Simulation summary

The (100) surface of Nb2O3 [C2/c] (8.2 Å film) was studied in PBEsol, where its density of states within about 0.2 eV of the Fermi level equals 0.290 states/eV per atom.

hexagonal ZnSc6Te2 [P-62m] was studied in PBEsol (remark: without LO-TO splitting), where its highest zone-center phonon frequency equals 243 cm⁻¹.